Q: What does rVV10 give for V₂O₅ in P1̄ (+1% axial strain in the [100] direction)?
A: The lattice constant b is 6.610 Å, the length of lattice vector c is 6.716 Å, the volumetric mass density is 3.250 g/cc, the mean nearest-neighbour (NN) spacing is 1.685 Å, the longest O–neighbour distance in the first coordination sphere is 2.023 Å and the average transverse strain is -0.140 %.
As measured, unstrained V2O5 (rhombic, Pmmn) has a density of 3.357 g/cm³ (291 K).